Computed values

DFT (PBEsol) predicts that substitutional C on the O site (C_O) in La2ZnO2 (space group I4/mmm) (1 in every 10 substituted) has a density of states within about 0.4 eV of the Fermi energy of 0.419 states/eV per atom.

DFT-LDA predicts that Mg2NbIn (space group P4/mmm) has a density of states within about 0.4 eV of the Fermi energy of 0.436 states/eV per atom.

AM05 gives WMoRu3Co3 (space group P-6m2) a density of states within about 0.4 eV of the Fermi energy of 0.972 states/eV per atom.

HISS gives substitutional Ge on the Sb site (Ge_Sb) in ordered TiP0.5Sb0.5 (space group P6_3/mmc) (1 in every 8 substituted) a density of states within about 0.4 eV of the Fermi energy of 0.335 states/eV per atom.

vdW-DF2 predicts that ZrSnPt3Se10 (space group P3m1) has a density of states within about 0.4 eV of the Fermi energy of 0.200 states/eV per atom.

DFT (PBEsol) predicts that substitutional Ge on the Cr site (Ge_Cr) in NiCr2Te4 (space group I4_1/amd) (1 in every 8 substituted) has a density of states within about 0.4 eV of the Fermi energy of 0.543 states/eV per atom, a spin polarisation near the Fermi level of 18.37 %, a total spin moment per cell of 16.33 μB and a maximum local spin moment of 2.801 μB.

rVV10 predicts that substitutional Y on the Hf site (Y_Hf) in HfSe3 (space group P2_1/m) (1 in every 8 substituted) has a density of states within about 0.4 eV of the Fermi energy of 0.281 states/eV per atom.

HSE06+D3(BJ) gives a neutral Se antisite on the Pt site (Se_Pt) (site 2 of 2) in TiPt3Se8 (space group P-3m1) (36-atom host supercell) a density of states within about 0.4 eV of the Fermi energy of 0.136 states/eV per atom.

HISS gives a neutral Ni interstitial (Ni_i) in Ni2In2Bi (space group P3m1) (30-atom host supercell) a density of states within about 0.4 eV of the Fermi energy of 0.322 states/eV per atom.

r2SCAN meta-GGA predicts that substitutional Hf on the Rh site (Hf_Rh) in A15 Cr3Rh (space group Pm-3n) (25% Hf substitution) has a density of states within about 0.4 eV of the Fermi energy of 1.147 states/eV per atom.

HSE06 hybrid DFT gives substitutional Sc on the Ta site (Sc_Ta) in Ta2AlC MAX phase (space group P6_3/mmc) (1 in every 16 substituted) a density of states within about 0.4 eV of the Fermi energy of 0.238 states/eV per atom.

DFT (PBEsol) predicts that a neutral La-site vacancy (V_La) in La2Sc2Bi2P (space group I4/mmm) (35-atom host supercell) has a density of states within about 0.4 eV of the Fermi energy of 0.800 states/eV per atom.

HSE06 hybrid DFT predicts that HfMn2Al4 (space group I4/mmm) has a density of states within about 0.4 eV of the Fermi energy of 0.313 states/eV per atom, a spin polarisation near the Fermi level of -22.31 % and a maximum local spin moment of 3.518 μB.

HSE06 hybrid DFT gives substitutional Bi on the Ge site (Bi_Ge) (site 2 of 9) in ordered Sn0.125Ge0.5625Si0.3125 (space group Cm) (1 in every 27 substituted) a density of states within about 0.4 eV of the Fermi energy of 0.150 states/eV per atom.

mBEEF gives a neutral Ti antisite on the Mo site (Ti_Mo) in Ti3MoC4 (space group R-3m) (32-atom host supercell) a density of states within about 0.4 eV of the Fermi energy of 0.243 states/eV per atom.

AM05 predicts that substitutional Zr on the Ta site (Zr_Ta) (site 1 of 2) in TiTa2NbC4 (space group P4mm) (1 in every 8 substituted) has a density of states within about 0.4 eV of the Fermi energy of 0.314 states/eV per atom.

r2SCAN meta-GGA predicts that a neutral Cu vacancy in TiCuAl (space group I4mm) (27-atom cell) has a density of states within about 0.4 eV of the Fermi energy of 0.702 states/eV per atom.

HISS gives substitutional Ti on the W site (Ti_W) (site 1 of 4) in Ta2W4CN5 (space group P3m1) (25% Ti substitution) a density of states within about 0.4 eV of the Fermi energy of 0.212 states/eV per atom.

DFT-LDA gives CaPdCd (space group Pnma) a density of states within about 0.4 eV of the Fermi energy of 0.420 states/eV per atom.

r2SCAN meta-GGA gives a neutral O interstitial in RuCuZn2 (space group C2/m) (36-atom cell) a density of states within about 0.4 eV of the Fermi energy of 0.536 states/eV per atom.

SCAN+rVV10 gives a neutral Al-site vacancy (V_Al) (site 5 of 7) in CoAl3 (space group P-1) (32-atom host supercell) a density of states within about 0.4 eV of the Fermi energy of 0.361 states/eV per atom.

r2SCAN meta-GGA gives RhMnNi2Se8 (space group C2/m) (remark: not the ground state) a density of states within about 0.4 eV of the Fermi energy of 0.356 states/eV per atom, a spin polarisation near the Fermi level of 7.95 % and a maximum local spin moment of 3.319 μB.

HSE06 hybrid DFT predicts that a neutral Pd antisite on the Sb site (Pd_Sb) (site 2 of 3) in Sr2CaPd3Sb4 (space group P-4m2) (30-atom host supercell) has a density of states within about 0.4 eV of the Fermi energy of 0.351 states/eV per atom.

DFT (PBEsol) gives a neutral O interstitial (O_i) in Sr3Al2SnO9 (space group P-3m1) (45-atom host supercell) a density of states within about 0.4 eV of the Fermi energy of 0.571 states/eV per atom.